Formula  Symmetry  System  Theory  Remark  Result  measured
Cs2CrF6  Fm-3m  (110) surface, 6.3 Å film  N12-SX  -  net magnetic moment 0.22 μB/atom  -
SrLa2Ag2Al7 intermetallic  C2/m  neutral La vacancy, 36-atom host supercell, chemical potentials taken from the elemental phases  PET-OMat-S (machine-learned potential)  -  formation energy 2.53 eV  -
Na2LiNb3Rh3In3  Imm2  -  TM  doubtful  mean electron effective mass 0.23 m_e  -
Ba6Os2N6O  R-3  neutral interstitial O, 30 atoms per supercell  DFT-PBEsol  -  density of states within about 0.4 eV of the Fermi level 0.500 states/eV per atom; spin polarisation near the Fermi level 10.48 %; net spin moment of the cell 1.598 μB; largest spin moment on one atom 0.269 μB  -
AuAsTe(100) surface  C2/m  film thickness 22.9 Å  DFT-HSE06  doubtful: this k-mesh is coarse for a metal  work function 4.63 eV  -
Zn4SSe3  P-43m  neutral S vacancy, 32-atom cell  DFT-HSE06  -  calculated widest gap near the Fermi level 2.671 eV; calculated gap between filled and empty levels 2.671 eV  -
TaNbN2  P-6m2  -  DFT-r2SCAN  -  lattice constant a 2.947 Å; lattice constant c 5.767 Å; density 11.56 g/cm³; mean distance to the nearest neighbour 2.227 Å; shortest distance between two atoms 2.224 Å  -
hcp Ni(10-11) surface  -  film thickness 9.4 Å  DFT-PBEsol  -  calculated band gap 0.00 eV  bulk Ni (Fm-3m): band gap = 0 eV (a metal, no gap)
MnVSb2O8  Cmmm  -  DFT-HSE06  -  net magnetic moment 0.50 μB/atom  -
strontium calcium molybdenum nitride Sr2CaMoN4  Pmn2_1  neutral Sr vacancy, 32-atom host supercell, chemical potentials taken from the elemental phases  DFT-r2SCAN  -  formation energy 5.91 eV  -
gold tin antimonide AuSn4Sb  C2/c  (001) surface, film thickness 11.8 Å  DFT-HSE06  -  density of states within about 0.2 eV of the Fermi level 0.397 states/eV per atom  -
WMn4Al intermetallic  F-43m  substitutional Re on the Mn site, 1/16 substitution  MS-PBEl  doubtful: it includes the strain energy of another functional's geometry  substitution energy 0.09 eV  -